DFT results

With GGA-PBEsol, we obtain for VPdGe [P-62m] (remark: not the ground state) an E_f of -0.32 eV per atom.